Calculated properties

Nb5Mo4(110) surface [#139], 20.4 Å thick by PBEsol → E_surf 2.71 J/m^2
La2YRhPd2Sn3 [#38] by PBEsol → lowest zone-center optical phonon frequency (negative if imaginary) 84.90 1/cm
WCo(10-10) surface [#166], 3.9 Å thick by HSE06 → calculated bandgap energy 0.00 eV
Ag2HgGeSSe3(010) surface [#8], 4.1 Å thick by r2SCAN+SOC (remark: doubtful: it includes the strain energy of another functional's geometry) → E_surf 0.37 J/m^2
MgPt5Pd2(100) surface [#139], 7.8 Å thick by r2SCAN → work function 5.05 eV
SrAu3Ga4 [#123] by PBEsol → lattice parameter a 4.350 Å, c-axis lattice parameter 8.580 Å, crystal density 9.791 g/cm³, mean nearest-neighbour distance 2.709 Å, average nearest-neighbor distance around Au (CN = 5) 2.634 Å
Pb6Se5Te [#47], substitutional bromine on the selenium site (site 2 of 3), substitution level 1/20 by r2SCAN → lattice parameter a 4.420 Å, unit-cell parameter b 6.274 Å, c-axis lattice parameter 13.26 Å, average distance from the dopant site to its 6 nearest neighbors 3.291 Å, per-atom volume change ΔV/V0 0.699 %
VCdI4, sheet by r2SCAN → ionization energy 5.46 eV
RbBeF3 [#19], neutral hydrogen interstitial, 40-atom host supercell by revM06 → calculated largest spacing between adjacent energy levels near the Fermi level 6.355 eV, calculated gap between the highest occupied and lowest unoccupied levels 6.355 eV, cell spin magnetic moment 1 μ_B
Y5PdTe4, (110) film, about 13 Å thick (on the ordered crystal's own axes), with Se for the outermost Te by r2SCAN → density of states N(E) averaged over approximately EF ± 0.2 eV 0.778 states/eV per atom
LaCu2InO4 [#164], neutral copper-on-lanthanum antisite, 32-atom host supercell by PBEsol → calculated gap between the highest occupied and lowest unoccupied levels 0.080 eV
SrRhGa3(100) surface [#107], 6.5 Å thick by r2SCAN+SOC (remark: doubtful: it includes the strain energy of another functional's geometry) → E_surf 0.97 J/m^2
Hf3S5Te [#157], 2D sheet, 2 monolayers by mBEEF (remark: doubtful) → electron affinity χ 5.13 eV
BiAs3Se6(100) surface [#11], 21.9 Å thick by HSE06 → calculated bandgap energy 0.82 eV
CsK2OsO4(100) surface [#119], 6.4 Å thick by PBEsol → density of states N(E) averaged over approximately EF ± 0.2 eV 0.639 states/eV per atom, spin polarization ratio near the Fermi energy 98.86 %, largest local magnetic moment (spin contribution) 0.398 μ_B
HfAuAg [P4/mmm], (110) surface, 7.5 Å film by r2SCAN+SOC (remark: doubtful: it includes the strain energy of another functional's geometry) → E_surf 1.33 J/m^2